Computed values

Task: estimate the HSE06 hybrid DFT result for the Mn–Zn complex (Mn_Ga–Zn_Ga) in GaN (gallium nitride) (charge +1, spin 1, about Cs symmetry, nucleus: Ga with 4 N at 1.93 to 2.02 Å, 3.2 Å from the atom with the most spin, mean of 2 alike) (remark: the isotropic part lacks core polarization).
Answer: principal ⁶⁹Ga hyperfine value (smallest in size) 24.2 MHz, principal ⁶⁹Ga hyperfine value (middle in size) 24.6 MHz and principal ⁶⁹Ga hyperfine value (largest in size) 29.9 MHz

Task: estimate the HSE06 hybrid DFT result for a Ta dopant on a Ga site (Ta_Ga) in GaAs (gallium arsenide) (charge 0, spin 1, about Td symmetry, nucleus: Ga with 4 As at 2.45 Å, 8.03 Å from the atom with the most spin, mean of 12 alike) (remark: the isotropic part lacks core polarization).
Answer: principal ⁶⁹Ga hyperfine value (smallest in size) 2.75 MHz, principal ⁶⁹Ga hyperfine value (middle in size) 2.77 MHz and principal ⁶⁹Ga hyperfine value (largest in size) 3.14 MHz

Task: estimate the HSE06 hybrid DFT result for the Al–Ti complex (Al_Ga–Ti_Ga) in beta-Ga₂O₃ (C2/m) (charge 0, spin 1/2, on the Ga site with 6 O at a mean 2.00 Å and the Ga site with 6 O at a mean 2.00 Å, about C1 symmetry, nucleus: Ga with 6 O at 1.93 to 2.08 Å, 3.08 Å from the atom with the most spin) (remark: rough, as it's sensitive to the k-mesh; the isotropic part lacks core polarization).
Answer: principal ⁶⁹Ga hyperfine value (smallest in size) 123 MHz, principal ⁶⁹Ga hyperfine value (middle in size) 123 MHz and principal ⁶⁹Ga hyperfine value (largest in size) 127 MHz

Task: estimate the HSE06 hybrid DFT result for the Si–vacancy complex (Si_Ga–V_P) in GaP (gallium phosphide) (charge +1, spin 1/2, about Cs symmetry, nucleus: Ga with 4 P at 2.35 to 2.39 Å, 3.9 Å from the atom with the most spin) (remark: this charge is never the stable one; the isotropic part lacks core polarization).
Answer: principal ⁶⁹Ga hyperfine value (smallest in size) 57.3 MHz, principal ⁶⁹Ga hyperfine value (middle in size) 58.2 MHz and principal ⁶⁹Ga hyperfine value (largest in size) 76.5 MHz

Task: estimate the HSE06 hybrid DFT result for the Ga–Ga complex (Ga_Si–Ga_Si) in zinc blende SiGe (F4̄3m) (an ordered alloy, charge -1, spin 1/2, about C2v symmetry, nucleus: Ga with 4 Ge at 2.42 to 2.45 Å, part of the defect, 2.44 Å from the atom with the most spin, mean of 2 alike) (remark: the cell is far too small for this state; the isotropic part lacks core polarization).
Answer: principal ⁶⁹Ga hyperfine value (smallest in size) 15.9 MHz, principal ⁶⁹Ga hyperfine value (middle in size) -44.3 MHz and principal ⁶⁹Ga hyperfine value (largest in size) -45.4 MHz

Q: What does HSE06 hybrid DFT give for Ga on Ti's site next to interstitial H in rutile TiO2 (P42/mnm) (charge -1, spin 1/2, about C1 symmetry, nucleus: Ga with 6 O at 1.94 to 2.03 Å, part of the defect, 3.5 Å from the atom with the most spin) (remark: the isotropic part lacks core polarization)?
A: The principal ⁶⁹Ga hyperfine value (smallest in size) is 1.52 MHz, the principal ⁶⁹Ga hyperfine value (middle in size) is 1.65 MHz and the principal ⁶⁹Ga hyperfine value (largest in size) is 2.48 MHz.

Task: estimate the HSE06 hybrid DFT result for the Ga–Ti complex (Ga_Si–Ti_Si) in 4H-SiC (P6₃mc) (4H polytype, charge 0, spin 1/2, on the hexagonal site of Si and the quasi-cubic site of Si, about Cs symmetry, nucleus: Ga with 4 C at 1.98 to 2.05 Å, part of the defect, 2.02 Å from the atom with the most spin) (remark: probably depends on the cell's size; the isotropic part lacks core polarization).
Answer: principal ⁶⁹Ga hyperfine value (smallest in size) -83.2 MHz, principal ⁶⁹Ga hyperfine value (middle in size) -159 MHz and principal ⁶⁹Ga hyperfine value (largest in size) -161 MHz